Computed values

Q: What does r2SCAN+rVV10 with HSE06 band edges give for D03 Fe3Si(110) on cubic CoCr2O4(110) (remark: this method failed a lab check: a barrier's change between two metals on one substrate)?
A: The Schottky barrier Φ_n is 1.92 eV and the Schottky barrier Φ_p is 1.93 eV.

Task: estimate the r2SCAN+rVV10 result for a rhombohedral RbLuS2(0001)/cubic ZnS(110) junction, coincidence cell 2.
Answer: interfacial work of separation 0.183 J m-2, shortest nearest-neighbor distance across the interface 3.49 angstrom and interface dipole -1.61 eV

Q: What does r2SCAN+rVV10 give for a hexagonal ScTe(10-11)/tetragonal Mo2N(101) junction?
A: The shortest nearest-neighbor distance across the interface is 2.73 angstrom and the work function of the film minus that of the substrate is 0.0206 eV.

Task: estimate the r2SCAN+rVV10 with HSE06 band edges result for a film of monoclinic MnPS3(001) on orthorhombic ZnSiN2(100).
Answer: valence-band edge of the film above that of the substrate 0.284 eV and conduction-band edge of the film above that of the substrate -1.61 eV

Q: What does r²SCAN give for GaNbF6 (space group R-3)?
A: The bulk modulus B_0 is 9 GPa.

Task: estimate the r2SCAN+rVV10 result for a rhombohedral Bi2Te3(0001)/hexagonal LaSeF(10-12) junction, coincidence cell 2.
Answer: interfacial work of separation 0.423 J m-2, shortest nearest-neighbor distance across the interface 3.19 angstrom and interface dipole 0.116 eV

Q: What does r²SCAN give for the wurtzite-derived Mg2SbN3(110) surface (space group Cmc2_1, No. 36)?
A: The surface formation energy is 1.76 J m-2.

Q: What does r2SCAN+rVV10 with HSE06 band edges give for a film of orthorhombic ZnGeN2(010) on orthorhombic MgSiN2(010), coincidence cell 2?
A: The valence-band edge of the film above that of the substrate is 0.615 eV and the conduction-band edge of the film above that of the substrate is -1.71 eV.

Task: estimate the r2SCAN with HSE06 band edges result for Sc3Zn on amorphous ZrO2 (remark: a learned potential made the glass; doubtful).
Answer: Schottky barrier Φ_p 4.33 eV

Q: What does r2SCAN+rVV10 give for a rhombohedral NiBr2(0001)/vacancy-ordered double perovskite Cs2ZrCl6(111) junction?
A: The interfacial work of separation is 0.235 J m-2, the shortest nearest-neighbor distance across the interface is 3.81 angstrom and the interface dipole is 0.0399 eV.

Task: estimate the r2SCAN+rVV10 result for a cubic ZnTe(110)/monoclinic Y2SiO5(10-1) junction.
Answer: interfacial work of separation 0.706 J m-2, shortest nearest-neighbor distance across the interface 1.96 angstrom and interface dipole 1.33 eV

Q: What does r2SCAN+rVV10 with HSE06 band edges give for cubic Nb3Ge(110) on B3 AlSb(110) (remark: this method failed a lab check: a barrier's change between two metals on one substrate)?
A: The Schottky barrier Φ_n is 0.809 eV and the Schottky barrier Φ_p is 0.745 eV.